Task: estimate the r²SCAN result for a (0 1 0)-oriented Ba7In3O2 surface (space group Cmmm) (remark: on the BaIn side of (010), next to Ba, at a higher saddle than the lowest, with the bond at 0.83 Å).
Answer: DFT-r2SCAN transition-state energy for bond cleavage in H2 0.18 eV